SnCl₃ + H channel of gas-phase SnHCl₃ dissociation
functional: ωB97M-V//ωB97X-D3(BJ)
remark: not checked against measurements
D_0: 2.94 eV

amorphous SiO₂ surface with an OH density of 4.1 nm⁻², reaction O-Si(nPr)Cl2* + H2O → O-Si(nPr)Cl(OH)* + HCl (co-reactant's ligand exchange; following O-H* + Si(nPr)Cl3 → O-Si(nPr)Cl2* + HCl; the grafted Si is bonded to one O of the surface), 1.45 nm² cell
functional: r²SCAN+rVV10
remark: one patch of a glass that a learned potential made
r(Si-O), bond formed, in the product geometry: 1.62 Å